Simulation summary

At the r2SCAN+rVV10 level, an Ag monomer at a close-packed step on Ta(110) (remark: the program warned about an electronic state; the slab's magnetism may be an artefact) shows an energy at the step's foot relative to the terrace of -0.279 eV. According to r²SCAN, ZrO₂:La,Cl (antipolar Pbca, La = 3.12% of cations, Cl = 1.56% of anions) (σ = 0, single SQS configuration, Zr₃₁LaO₆₃Cl) (remark: not checked against measurements) has an energy relative to the polar Pca21 phase of -11.7 meV per formula unit. At the r2SCAN on HSE06 geometries level, a complex of Mg incorporated on the Si sublattice and B incorporated on the C sublattice in 4H-silicon carbide (4H polytype, charge -2, spin 1/2, on the quasi-cubic site of C and the quasi-cubic site of Si, about C3v symmetry, nucleus: C with 4 Si at 1.86 to 1.92 Å, 2.95 Å from the atom with the most spin, mean of 3 alike) (remark: in a test radical the isotropic part was over 25% off the all-electron value) shows an isotropic ¹³C hyperfine coupling a of 31.3 MHz and an axial ¹³C hyperfine coupling b (A∥ = a + 2b) of 4.05 MHz. According to HSE06 on r2SCAN+rVV10 geometries, Pbcn-phase Hf₀.₇₅Zr₀.₂₅O₂ with Mg substituting 6.25% of the cations, compensated by O vacancies at 3.12% of O sites (σ = 0, single SQS configuration, Hf₂₃Zr₇Mg₂O₆₂) (remark: not checked against measurements) has a highest filled level relative to the polar Pca21 phase's (aligned at the anions) of -0.29 eV and a lowest empty level relative to the polar Pca21 phase's (aligned at the anions) of -0.15 eV.